orthorhombic YWB$_4$ [Pbam] (gap: HSE06, wavelength: 285, thickness: 500) was studied in r2SCAN with independent particles and HSE06's gap, where absorption reaches 1 per μm (remark: by direct transitions alone, 0.17 eV above the indirect gap), where its threshold energy hν for an absorption coefficient of 1 per micron equals 0.58 eV.
Within r2SCAN with independent particles and HSE06's gap, where absorption reaches 1 per μm, monoclinic Cu$_2$CdGeO$_4$ [P2/m] (remark: by direct transitions alone, 1.05 eV above the indirect gap) is found to have a threshold energy hν for an absorption coefficient of 1 per micron of 2.92 eV.
orthorhombic Dy$_9$S$_8$F$_{11}$ [Imm2] was studied in r2SCAN+rVV10 with independent particles and HSE06's gap, where absorption reaches 1 per μm (remark: 0.46 eV above the gap), where its threshold energy hν for an absorption coefficient of 1 per micron equals 2.64 eV.
Within r2SCAN+rVV10 with independent particles and HSE06's gap, where absorption reaches 1 per μm, tetragonal DySF [P4/nmm] (remark: 0.46 eV above the gap) is found to have a threshold energy hν for an absorption coefficient of 1 per micron of 2.61 eV.
Within r2SCAN+rVV10 with independent particles and HSE06's gap, where absorption reaches 1 per μm, tetragonal Mg$_3$Ga$_2$Te$_4$ [I4$_1$/amd] (remark: 0.57 eV above the gap) is found to have a threshold energy hν for an absorption coefficient of 1 per micron of 1.22 eV.
Within r2SCAN with independent particles and HSE06's gap, where absorption reaches 1 per μm, monoclinic Zn$_3$Ge$_2$Te$_5$ [Cm] (remark: by direct transitions alone, 0.02 eV above the indirect gap) is found to have a threshold energy hν for an absorption coefficient of 1 per micron of 1.32 eV.
rhombohedral CuScO$_3$ [R3c] was studied in r2SCAN+U with independent particles and r2SCAN+U's gap, where absorption reaches 1 per μm (remark: by direct transitions alone, 0.16 eV above the indirect gap), where its threshold energy hν for an absorption coefficient of 1 per micron equals 1.33 eV.
Within r2SCAN+U with independent particles and r2SCAN+U's gap, where absorption reaches 1 per μm, tetragonal WMo$_2$O$_6$ [P4$_2$/mnm] (remark: by direct transitions alone, 0.43 eV above the indirect gap) is found to have a threshold energy hν for an absorption coefficient of 1 per micron of 1.94 eV.
Tl4BaSe7 [Pmn21] was studied in an independent-particle absorption spectrum (r2SCAN+rVV10, shifted to HSE06's gap) (remark: by direct transitions alone, 0.16 eV above the indirect gap), where its threshold energy hν for an absorption coefficient of 1 per micron equals 1.15 eV.
Within r2SCAN+U with independent particles and HSE06's gap, where absorption reaches 1 per μm, orthorhombic MnPdO$_4$ [Fdd2] (gap: HSE06, wavelength: 193, thickness: 500) (remark: by direct transitions alone, 0.32 eV above the indirect gap) is found to have a threshold energy hν for an absorption coefficient of 1 per micron of 1.92 eV.
trigonal Mg$_2$AsI$_3$Br$_4$ [P-3] was studied in r2SCAN with independent particles and HSE06's gap, where absorption reaches 1 per μm (remark: by direct transitions alone, 0.07 eV above the indirect gap), where its threshold energy hν for an absorption coefficient of 1 per micron equals 3.36 eV.
NaAsP2O7 [P1] (gap: HSE06, wavelength: 589, thickness: 500) was studied in r2SCAN with independent particles and HSE06's gap, where absorption reaches 1 per μm (remark: by direct transitions alone, 0.10 eV above the indirect gap), where its threshold energy hν for an absorption coefficient of 1 per micron equals 5.99 eV.
monoclinic Tl$_4$CdNb$_2$O$_8$ [C2] was studied in r2SCAN with independent particles and HSE06's gap, where absorption reaches 1 per μm (remark: by direct transitions alone, 0.11 eV above the indirect gap), where its threshold energy hν for an absorption coefficient of 1 per micron equals 3.74 eV.
Within r2SCAN with independent particles and HSE06's gap, where absorption reaches 1 per μm, monoclinic W$_{15}$Te$_6$Se$_{10}$S$_{14}$ [Cm] (remark: by direct transitions alone, 1.18 eV above the indirect gap) is found to have a threshold energy hν for an absorption coefficient of 1 per micron of 2.12 eV.
triclinic Zn$_7$Al$_2$O$_{14}$H$_{14}$Br$_6$F$_4$ [P-1] was studied in r2SCAN+rVV10 with independent particles and HSE06's gap, where absorption reaches 1 per μm (remark: by direct transitions alone, 0.06 eV above the indirect gap), where its threshold energy hν for an absorption coefficient of 1 per micron equals 2.86 eV.
Within r2SCAN with independent particles and HSE06's gap, where absorption reaches 1 per μm, monoclinic Si$_3$F$_{10}$ [Pm] (gap: HSE06, wavelength: 589, thickness: 500) is found to have a threshold energy hν for an absorption coefficient of 1 per micron of 3.13 eV.
trigonal Ga$_2$As$_2$H$_2$ICl [P3m1] was studied in r2SCAN with independent particles and HSE06's gap, where absorption reaches 1 per μm, where its threshold energy hν for an absorption coefficient of 1 per micron equals 1.50 eV.
Within r2SCAN+rVV10 with independent particles and HSE06's gap, where absorption reaches 1 per μm, chalcopyrite ZnSiAs$_2$ (remark: 0.51 eV above the gap) is found to have a threshold energy hν for an absorption coefficient of 1 per micron of 2.26 eV.
Within r2SCAN with independent particles and HSE06's gap, where absorption reaches 1 per μm, orthorhombic Sr$_2$PdO$_3$ [Immm] (remark: by direct transitions alone, 1.44 eV above the indirect gap) is found to have a threshold energy hν for an absorption coefficient of 1 per micron of 3.48 eV.
Within r2SCAN+U with independent particles and r2SCAN+U's gap, where absorption reaches 1 per μm, alpha-Fe$_2$O$_3$ (remark: by direct transitions alone, 0.04 eV above the indirect gap) is found to have a threshold energy hν for an absorption coefficient of 1 per micron of 2.48 eV.
hexagonal ScNb$_3$O$_6$ [P6$_3$22] (gap: HSE06, wavelength: 1550, thickness: 500) was studied in r2SCAN with independent particles and HSE06's gap, where absorption reaches 1 per μm, where its threshold energy hν for an absorption coefficient of 1 per micron equals 1.94 eV.
GaGeSe [R-3m] was studied in r2SCAN+D4 with independent particles and HSE06's gap, where absorption reaches 1 per μm, where its threshold energy hν for an absorption coefficient of 1 per micron equals 1.22 eV.
LuCuO3 [Pbcm] was studied in r2SCAN+U+rVV10 with independent particles and r2SCAN+U+rVV10's gap, where absorption reaches 1 per μm (remark: by direct transitions alone, 0.57 eV above the indirect gap), where its threshold energy hν for an absorption coefficient of 1 per micron equals 1.56 eV.
Within r2SCAN with independent particles and HSE06's gap, where absorption reaches 1 per μm, witherite (BaCO3) [Pnma] (gap: HSE06, wavelength: 589, thickness: 500) (remark: 0.90 eV above the gap) is found to have a threshold energy hν for an absorption coefficient of 1 per micron of 7.19 eV.